Simulation summary

Within HSE06 on r²SCAN geometries, an O atom (bonded to 2 In and 1 Ga at 1.86 to 2.32 Å) in amorphous mixed oxide of indium, gallium and zinc in the atomic proportions 10:1:1 (defect-free, melt-quenched sample 4) (remark: such values missed their lab check; a learned potential made the glass) is found to have a nuclear quadrupole coupling constant C_Q of ¹⁷O of 5.01 MHz. Within r²SCAN+rVV10, ZrCp(NMe2)3 adsorbed on chlorinated monoclinic HfO2(-111), with 2.3 terminal Cl and 6.9 bridging Cl per nm² (coverage 0.76 per nm², intact) (remark: not checked against measurements) is found to have an adsorption energy, negative when adsorption is favourable of -0.73 eV. The band of the symmetric C-H stretch of CH3 bonded to O (2 modes per cell) at the reacting site after the step O-H* + SiPh(OMe)3 → O-SiPh(OMe)2* + MeOH on (101) surface of α-cristobalite SiO2 with 4.9 Q³ silanols/nm² (A_cell = 1.6 nm²) was studied in DFT (PBEsol) (remark: not checked against measurements; the product may have lower forms), where its per-cell infrared absorption intensity for light polarized normal to the surface equals 49 km/mol. An O atom (bonded to 2 In, 1 Ga and 1 Zn; 3.80 Å from the defect) at an O vacancy holding two H (charge +2; as one H on metal and a hydroxyl; the missing O was bonded to 2 In, 1 Ga and 1 Zn; nearest metals Ga at 1.9 Å, In at 2.2 Å, In at 2.6 Å, Zn at 2.6 Å and Zn at 3.5 Å) in amorphous InGaZnO4 of low density (4.75 g/cm³) was studied in HSE06 on r²SCAN geometries (remark: such values missed their lab check; a learned potential made the glass), where its nuclear quadrupole coupling constant C_Q of ¹⁷O equals 4.30 MHz. An O atom (bonded to 1 Ga and 2 Zn; 3.46 Å from the defect) at interstitial H (charge -1; as a hydroxyl; nearest metals Zn at 2.4 Å, Ga at 2.5 Å, Zn at 3.0 Å, In at 3.2 Å and Ga at 3.3 Å) in amorphous In-Ga-Zn oxide (In:Ga:Zn = 4:2:3) was studied in HSE06 on r²SCAN geometries (remark: such values missed their lab check; a learned potential made the glass; it may ionize in a larger cell; metals trap two of the electrons, and in HSE06 such forms are almost never as stable as charge +1; includes a lasting rearrangement of the glass; the sign means little, as η is near 1), where its nuclear quadrupole coupling constant C_Q of ¹⁷O equals 5.40 MHz. Within PBE0-D3(BJ), gaseous Mg(acac)2(OH2) (acac: acetylacetonato) is found to have a molecular dipole moment of 2.08 D, a HOMO energy level of -6.28 eV, a computed H-L gap of 5.38 eV, a vibrational zero-point energy of 659.2 kJ/mol, a standard molar entropy at 298 K of 619 J/(mol K) and a harmonic frequency of the strongest IR band of 1661 cm^-1. F trapped at a vacancy of Ru in RuSi (space group Pm-3m) (F next to 3 Si and 1 Ru, including the vacancy's formation, F taken from F2 gas, removed Ru referred to the pure element) was studied in DFT (r2SCAN) (remark: not checked against measurements), where its solution energy without ZPE correction equals 1.60 eV and its dissolution energy including zero-point vibrational energy equals 1.62 eV. A Ga atom (neighbours O at 1.84, 1.85 and 1.88 Å; nearest metal Ga at 2.88 Å; 1.62 Å from the defect) with the most spin in its sphere at an O vacancy (charge +1; the missing O was bonded to 2 Ga and 1 Zn; nearest metals Ga at 1.6 Å, Zn at 2.0 Å, Ga at 2.5 Å, Zn at 2.9 Å and Ga at 3.1 Å) in Ga-Zn-O in the amorphous phase (Ga:Zn at. ratio 2:1) was studied in DFT (r2SCAN) (remark: not checked against measurements; a learned potential made the glass; this method's Ga and In couplings were 30 to 70% too small in two measured radicals; the isotropic part lacks core polarization; this form is never the stable one in HSE06), where its Fermi contact term of the ⁶⁹Ga nucleus equals 2485 MHz, its ⁶⁹Ga principal hyperfine coupling (smallest in magnitude) equals 2405 MHz, its ⁶⁹Ga hyperfine tensor eigenvalue of second-largest magnitude equals 2407 MHz and its principal ⁶⁹Ga HFCC (largest in magnitude) equals 2643 MHz. Within rev-vdW-DF2, Cu replacing one Pd atom in isolated 1L pentagonal PdSe2 (remark: such values missed their lab check) is found to have an ε(+1/0) − E_v of 0.12 eV, an E_c − ε(+1/0) of 1.27 eV, an ε(+1/0) − E_vac of -5.48 eV, an ε(0/-1) − E_v of 1.47 eV, an E_c − ε(0/-1) of -0.08 eV and an ε(0/-1) − E_vac of -4.13 eV. The carbon-boron pair (C_N–B_Si) in beta-Si3N4 (charge +1, spin 1/2, on the N site with 3 Si at a mean 1.73 Å, about C1 symmetry, nucleus: Si with 4 N at 1.70 to 1.91 Å, 2.71 Å from the atom with the most spin) was studied in r²SCAN on HSE06 geometries (remark: the isotropic part lacks core polarization), where its isotropic hyperfine interaction with the ²⁹Si nucleus equals -21.6 MHz and its anisotropic part b of the silicon-29 hyperfine interaction (where A∥ = a + 2b) equals -2.14 MHz. Within transition-state theory on HSE06-D3(BJ)//r²SCAN+rVV10, tetrakis(dimethylamido)molybdenum adsorbed on a full inhibitor layer of bis(dimethylamino)dimethylsilane (bound by SiMe2(NMe2)2 + H* → SiC4H12N* + C2H7N; 1.8 per nm²), less one molecule per cell, on a-Al2O3 (7.2 OH/nm²) (slab cell with a surface area of 1.11 nm²) (remark: not checked against measurements; its electronic state is in doubt; one patch of a glass that a learned potential made; the slab has a lower form; with estimated vibrations) is found to have an Arrhenius E_des for intact molecular desorption at 250 °C of 1.34 eV, a log10 of the rate coefficient for molecular desorption in s⁻¹ at 150 °C of 7.2, a log10 of the rate coefficient for molecular desorption in s⁻¹ at 250 °C of 10.2 and a log10 of the rate coefficient for molecular desorption in s⁻¹ at 350 °C of 12.3. Within rev-vdW-DF2, splitting of chemisorbed TaCl4 into adsorbed TaCl3 and a chlorine adatom on Al-terminated Al3Ta(110) is found to have a d(Ta–Cl) at the transition state for the bond being cleaved of 3.36 Å, a magnitude of the imaginary vibrational wavenumber at the saddle point, slab kept rigid of 84 cm^-1, a net QTAIM charge on the adsorbate in the transition state of -2.06 e and a ZPE(TS) − ZPE(reactant state) of -0.02 eV. the transition state of the gas-phase reaction Si(CH3)2(N(CH3)2)2 + Si(CH3)(OSiH3)3 → Si(CH3)3(N(CH3)2) + Si(OSiH3)3(N(CH3)2) (singlet path; second reactant: a molecular model of a methyl; surface modeled: a low-k organosilicate) was studied in ωB97X-D3(BJ), where its length of the forming Si–N bond equals 1.81 Å and its MBO(Si···N) for the bond being formed equals 0.85. Within r²SCAN+rVV10, polar orthorhombic (Pca21) ZrO2 with Y on 6.25% of the cation sites and compensating vacancies on 1.56% of the O sites ((001) film at -3% biaxial strain, one quasi-random Zr30Y2O63 cell, uniform polarization reversal with oxygen crossing the cation planes, through Pbcm) (remark: not checked against measurements) is found to have a polarisation switching barrier of 102.5 meV per formula unit, a ΔE(reversed − initial), same dopant site occupancy of 1.8 meV per formula unit and a half the switched polarization along c of 65.1 μC/cm². Within HISS, the N_O defect in a-In-Ga-Zn-O with a cation ratio of In:Ga:Zn = 1:1:2 (oxygen position formerly bound to one zinc (1.97 Å) and three indium atoms (2.12, 2.17, 2.30 Å)) (remark: a learned potential made the glass; not checked against measurements, and a related check on crystals missed; one site in one model) is found to have an E_c − ε(+1/-1) of 1.39 eV and an ε(+1/-1) − E_v of 1.98 eV. Within optB88-vdW//rev-vdW-DF2, the reaction SiClCH2CHCH2* → SiCH2CHCH2* + Cl* on Ni-terminated δ-Ni2Si(100) (axes b < a < c) (remark: the same calculation in rev-vdW-DF2 missed its lab check) is found to have a reaction barrier measured from the adsorbed reactant of 0.35 eV. Within HSE06 (partly with r²SCAN force constants) + T-matrix and Boltzmann transport, a lithium-for-gallium substitution (Li_Ga) in monoclinic Ga2O3 (Ga_tet site, -2 charge state, n_def = 1×10²⁰ cm⁻³, scattering by free carriers not included, isotropic average) (remark: the same calculation in r2SCAN missed its lab check on dopants that give free carriers; the defect's scattering is probably a little low; the change in the bonds probably reaches beyond the atoms calculated) is found to have a lattice thermal conductivity κ_L at 200 K of 22.6 W/m·K, a lattice thermal conductivity κ_L at 400 K of 10.7 W/m·K and a lattice thermal conductivity κ_L at 600 K of 7.14 W/m·K. Within TASK on r²SCAN geometries, heavily doped InP (F-43m) with 3.12% substitution of In by Be ([Be] = 6.1×10²⁰ cm⁻³) (periodic doping, neutral charge state, lattice vectors held at pristine r2SCAN+rVV10 values, SOC off) (remark: not checked against measurements) is found to have an E_V − E_F (undoped host with the same number of holes in jellium) of 0.182 eV. Within DFT (PBEsol), the band of the antisymmetric Al-C stretch of CH3 bonded to Al (mixed with the rock of CH3 bonded to Al; one mode per cell) at the reacting site after the step Si-H* + AlMe3 → Si-AlMe2* + CH4 on H-saturated Si(100)-2×1 (two H per dimer, one on each Si) (A_cell = 1.2 nm²) (remark: not checked against measurements; the product may have lower forms) is found to have a per-cell infrared absorption intensity for light polarized normal to the surface of 0.6 km/mol. Within harmonic transition-state theory on rev-vdW-DF2, the reaction MoCp(NH)* → Mo(Cp)* + NH* on Mo/N-terminated β-Mo2N(001) (remark: this method missed its lab check on barriers) is found to have a log10 of the rate constant of the forward reaction in s⁻¹ at 200 °C of 2.5, a log10 of the rate constant of the forward reaction in s⁻¹ at 300 °C of 4.4, a log10 of the rate constant of the forward reaction in s⁻¹ at 400 °C of 5.8 and a lg(k_rev/s⁻¹) at 300 °C, site-normalised, unit coverages of 8.5. Within HSE06 on r²SCAN geometries, an O atom (bonded to 3 In; to 4 In without the defect; 2.73 Å from the defect) at interstitial H (charge -1; as a hydroxyl; nearest metals In at 2.6 Å, In at 2.7 Å, In at 2.8 Å, In at 2.9 Å and In at 3.0 Å) in amorphous In2O3 (remark: such values missed their lab check; a learned potential made the glass; metals trap two of the electrons, and in HSE06 such forms are almost never as stable as charge +1; includes a lasting rearrangement of the glass) is found to have a nuclear quadrupole coupling constant C_Q of ¹⁷O of 5.86 MHz. Within a collision-limit estimate on CCSD(T)//PBE0-D3(BJ), the gas-phase reaction [Ca(NMe2)2]2 → 2 Ca(NMe2)2 (remark: not checked against measurements) is found to have a log10 of an upper bound on the high-pressure rate constant in s⁻¹ at 200 °C of -13.3, a log10 of an upper bound on the high-pressure rate constant in s⁻¹ at 300 °C of -7.6 and a log10 of an upper bound on the high-pressure rate constant in s⁻¹ at 400 °C of -3.7. initially clean Mo(110) after adsorption of 3.6 Br atoms per nm² (A = 0.84 nm² per surface cell) was studied in RPBE//r²SCAN+rVV10 (remark: r2SCAN+rVV10 missed its lab check on level shifts), where its work function equals 4.13 eV and its shift in work function (ΔΦ) caused by the surface modification equals -0.25 eV. a shorted BaTiO3 FeCAP (P4mm phase, (001) orientation) with IrO2-terminated SrIrO3(001) on both sides (17 cation planes with BaO outermost, SrIrO3 (Pm-3m perovskite) strained to the film's in-plane cell, sharp-interface monodomain model) was studied in LDA on r²SCAN+rVV10 geometries (remark: not checked against measurements; a band edge is near the Fermi level in r2SCAN+rVV10, so carriers may spill into the film), where its out-of-plane electric field E_z inside the film (negative if antiparallel to P) equals -2.2 MV/cm.